Experiment gives Al2O4Sr (P21) a refractive index of 1.663 (at 589 nm, greatest principal value).
Task: estimate the r2SCAN, of the electrons alone, at long wavelengths result for Al2O4Sr in C2, no. 5.
Answer: birefringence δ 0.020 and n 1.659

Q: What does HSE06, of the electrons alone, at long wavelengths give for Ba3ZnTiWO9 in P63mc?
A: The birefringence δ is 0.013 and the n is 2.028.

Q: What does HSE06, on the structure from r2SCAN, of the electrons alone, at long wavelengths give for scheelite GdNbO4?
A: The birefringence δ is 0.057 and the n is 2.063.

Task: estimate the HSE06, of the electrons alone, at long wavelengths result for O5Sc2Sn in C2/c, no. 15.
Answer: birefringence δ 0.048 and n 1.891